{"formula": "FeMg3S8", "sg": "R-3", "case": "biaxially strained by -4.5% in the (11-20) plane", "xc": "PET-OMat-S (machine-learned potential)", "atomic volume [Å³/atom]": 16.4}